Task: estimate the r2SCAN+rVV10 result for Rb2UTe3 [No. 12].
Answer: largest magnetic moment from the spin density integrated over an atomic sphere 2.18 μ_B

Q: What does r2SCAN+U give for LaCrRuO6 [No. 2]?
A: The largest magnetic moment from the spin density integrated over an atomic sphere is 1.70 μ_B.

Task: estimate the r2SCAN+U result for Rb2Np3ZrO12 [R-3m].
Answer: largest magnetic moment from the spin density integrated over an atomic sphere 1.03 μ_B

Q: What does r2SCAN+rVV10 give for CuCrP2S6 [No. 14]?
A: The largest magnetic moment from the spin density integrated over an atomic sphere is 2.76 μ_B and the energy by which the best altermagnetic configuration is favored over the best non-altermagnetic one is -7.9 meV per magnetic atom.

Q: What does r²SCAN give for TiMnRuIr [No. 216]?
A: The largest magnetic moment from the spin density integrated over an atomic sphere is 3.78 μ_B.

Q: What does r2SCAN+rVV10 give for RbPuSe4 [No. 125]?
A: The largest magnetic moment from the spin density integrated over an atomic sphere is 4.82 μ_B.

Q: What does r2SCAN+U+rVV10 give for InTiI4 [No. 12]?
A: The largest magnetic moment from the spin density integrated over an atomic sphere is 1.01 μ_B.

Task: estimate the r²SCAN result for Ti2VPt [No. 123].
Answer: largest magnetic moment from the spin density integrated over an atomic sphere 1.34 μ_B